With scalar-relativistic r2SCAN, we obtain for an isolated neutral Ni–Te atom pair (head-on impact, CM-frame energies, lowest electronic state obtained) (remark: not checked against measurements) a distance of closest approach at 1000 eV of 0.625 Å and a distance of closest approach at 3000 eV of 0.4514 Å.

With transition-state theory on r2SCAN+rVV10, we obtain for W(CO)6 adsorbed on a full inhibitor layer of (dimethylamino)trimethylsilane (bound by SiMe3(NMe2) + H* → SiC3H9* + C2H7N; 2.8 per nm²), less one molecule per cell, on amorphous SiO2 with 4.1 OH per nm² (1.45 nm² cell) (remark: not checked against measurements; one patch of a glass that a learned potential made; the slab has a lower form; with estimated vibrations) an Arrhenius activation energy for molecular desorption (250 °C) of 0.50 eV, a log10 of the prefactor of molecular desorption in s⁻¹ at 250 °C of 16.5, a common logarithm of k_des in s⁻¹ for the molecularly adsorbed species leaving intact at 150 °C of 10.6, a common logarithm of k_des in s⁻¹ for the molecularly adsorbed species leaving intact at 250 °C of 11.7 and a common logarithm of k_des in s⁻¹ for the molecularly adsorbed species leaving intact at 350 °C of 12.5.

With PBEsol + Boltzmann transport with a constant mean free path, we obtain for tetragonal BaAuSn₃ in No. 107 (r2SCAN-relaxed structure) (remark: not checked against measurements) an orbital magnetoresistance with the field perpendicular to the current (three-axis average, field × mean free path = 100 T nm) of 1.9 %, an orbital magnetoresistance with the field perpendicular to the current (three-axis average, field × mean free path = 1000 T nm) of 30 %, an orbital Δρ/ρ (B ∥ I, three-axis average, Bℓ = 100 T nm) of 0.68 % and an orbital Δρ/ρ (B ∥ I, three-axis average, Bℓ = 1000 T nm) of 5.9 %.

With HSE06 (relaxed in HSE06), we obtain for interstitial H in amorphous InGaZnO4 of low density (5.24 g/cm³) (168-atom sample no. 8, Fermi level at the conduction band minimum, against ½H2) (remark: a learned potential made the glass; the activation energy is too high, to judge by measurements) a combined formation (lowest) and long-range migration energy, E_f + Eb, in the +1 charge state of 0.57 eV.

Calculations on the etch step *RuO + *Cl → RuOCl(g) (the Ru is an adatom, and takes Cl from the terrace) on Ru(0001) with 1.0 Cl per nm² on its terrace (1.01 nm² cell) with r2SCAN+rVV10 (remark: not checked against measurements; a structure isn't fully relaxed; the open-shell product is less sure) yield a net reaction energy after product desorption of 5.58 eV, an energy of the desorbed gaseous product relative to its adsorbed state of 5.57 eV and an E_des of the product from its lowest-energy adsorbed state found of 5.65 eV.

Calculations on a Pt atom (bonded to 3 C, and to 2 Al and 2 Ru of the surface) of intact adsorbed Pt(MeCp)Me3 on bare (110) face of RuAl (surface coverage 1.00 nm⁻²) with RPBE ΔSCF on r2SCAN+rVV10 geometries (remark: not checked against measurements; partly dissociated, with a bond stretched by over 18%; at best metastable, as a reacted form is lower; less sure for a transition metal in a compound) yield a core-level Pt 4f7/2 binding-energy shift (relative to Pt bonded to 8 C in gaseous Pt(MeCp)Me3, after adding the adsorbate-free surface's work function) of -2.08 eV.

With r2SCAN meta-GGA, we obtain for Ga on Al's site next to interstitial H in α-Al2O3 in R-3c (charge -1, C3 symmetry, atom: the defect's H, with 1 Ga and 1 Al as neighbours) an Einstein frequency along the stiffest axis (all other atoms fixed) of 2176 cm-1, a middle principal Einstein frequency of the atom with the rest of the lattice held fixed of 1279 cm-1 and an Einstein wavenumber along the softest principal axis (all other atoms fixed) of 1277 cm-1.

Calculations on polar orthorhombic (Pca21) HfO2 with Yb on 12.5% of the cation sites and compensating vacancies on 3.12% of the O sites (stress-free, one quasi-random Hf28Yb4O62 cell) with r2SCAN+rVV10 (remark: not checked against measurements; 4f levels left out) yield a theoretical bandgap (counting any defect levels) of 4.28 eV.

With RPBE ΔSCF on r2SCAN+rVV10 geometries, we obtain for a C atom (in CH3; bonded to 3 H, and to 3 Mo of the surface; one of 2 alike) of reacted GaMe3 (split into CH3Ga (on Mo) and 2 × CH3 (on Mo)) on bare Mo(110) slab (surface coverage 0.89 nm⁻²) (remark: its lab check passed, but had no case like this; other products may be lower) a binding energy of the C 1s photoemission line (zero at the Fermi level, calibrated using one measured line) of 284.18 eV.

Calculations on Gd-substituted wurtzite GaN (33.3% cation-site substitution) ((0001) epitaxial film, -2% biaxial strain, alloy modeled by one Ga₃₂Gd₁₆N₄₈ SQS) with r2SCAN+rVV10 yield an effective coordination number around Ga of 4.0, a mean bond length around Ga of 1.962 Å, an effective coordination number around Gd of 4.0, a mean bond length around Gd of 2.250 Å, an effective coordination number around N of 3.5 and a mean bond length around N of 2.008 Å.

With optB88-vdW//rev-vdW-DF2, we obtain for the Al(CH₂CHCH₂)(C₂H₅)* fragmentation step giving Al(CH₂CHCH₂)* + C₂H₅* on a CoAl(110) slab with an Al/Co mixed termination (remark: the same calculation in rev-vdW-DF2 missed its lab check) an activation energy (Ea) relative to the adsorbed reactant state of 0.99 eV.

Calculations on Ga–N bond cleavage in Ga(OH)₂(H₂O)-NHGa(OH)₂(H₂O) (GaN cluster model) by two HF molecules in aqueous solution (pathway with the new ligand coordinating to the metal first, 3 additional explicit waters, preformed etchant complex at 1 mol/L) with PBE0-D3(BJ)/SMD//B3LYP-D4 (remark: this method missed its lab check; the change with temperature is unreliable; rough, as its top isn't a saddle; the metal has fewer neighbors than in many solids, so may react far more easily than its film; the metal may hold too few waters; ωB97M-V's barriers on metals are below measured ones; forms with a further bridge, which can be much lower, were left out) yield a lg(k/s⁻¹) per bond from Eyring theory at 80 °C and c(preassociated etchant) = 1 mol/L of 3.8.

With HSE06 hybrid DFT, we obtain for a Te-on-O substitution in baddeleyite (zirconia) (3-fold Zr-coordinated O site, mean distance 2.09 Å, total magnetic moment 0 μB for q = +2 and 1 μB for q = +1, metastable configuration for q = +1) (remark: it has rearranged away from the named sites; one charge is never the lowest (negative U); such values missed their lab check) an E(q = +2, Req of q = +1) − E(q = +2, Req of q = +2) of 1.55 eV, a Huang–Rhys factor in charge state +2, starting from the geometry of charge state +1 of 49, an effective phonon frequency ħΩ for charge state +2 in the +2/+1 configuration coordinate diagram of 28 meV, an E(q = +1, Req of q = +2) − E(q = +1, Req of q = +1) of 1.51 eV, a Huang–Rhys factor in charge state +1, starting from the geometry of charge state +2 of 57 and an effective phonon frequency ħΩ for charge state +1 in the +2/+1 configuration coordinate diagram of 23 meV.

With ωB97M-V/SMD//B3LYP-D4, we obtain for the fourth intermediate in the aqueous cleavage of the Si-N bond of Si(NH2)F2-NH2 (a cluster model of silicon nitride) by H3PO4 (3 further explicit waters, etchant at 1 mol/L, associative path; at this point: adduct) a Si-N WBO (bond to leaving group) of 0.50, an IAO charge on the central Si atom of 1.97 e, an intrinsic atomic orbital (IAO) charge of the departing nitrogen of -0.77 e and a Wiberg bond order of the new Si–O bond of 0.70.

Calculations on silicon-doped Hf₀.₅Zr₀.₅O₂, monoclinic P21/c polymorph, 18.8% cation-site doping (stress-free, Hf₁₃Zr₁₃Si₆O₆₄ SQS supercell, one configuration) with DFT-LDA (remark: not checked against measurements) yield an average high-frequency dielectric constant ε∞ of 4.85.

With transition-state theory on rev-vdW-DF2//r2SCAN+rVV10 (no better than guessing on published processes), we obtain for the initial uptake of tricarbonyl(trimethylenemethane)ruthenium after the inhibitor butanal (100 Pa; a full layer wherever it stays) on bare Ru(0001) against ZrO₂(1̄11) (monoclinic, hydroxylated, 4.5 bridging OH per nm²) (at 10 Pa precursor) (remark: this method missed its lab check on sticking probabilities; first steps on ideal surfaces, not a film's selectivity; the limits are for a further step that takes 1 s or no time; this approach missed its lab check on selectivity; uptake on Ru(0001) may be too high; uptake on ZrO2 is rough) a lower bound on log10(r_uptake on Ru(0001) / r_uptake on ZrO₂) at 150 °C of -4.8, a lower bound on log10(r_uptake on Ru(0001) / r_uptake on ZrO₂) at 250 °C of -3.9, a lower bound on log10(r_uptake on Ru(0001) / r_uptake on ZrO₂) at 350 °C of -3.3, an upper limit of the log10 uptake-rate ratio Ru(0001)/ZrO₂ at 150 °C of 0.9, an upper limit of the log10 uptake-rate ratio Ru(0001)/ZrO₂ at 250 °C of 3.1 and an upper limit of the log10 uptake-rate ratio Ru(0001)/ZrO₂ at 350 °C of 2.6.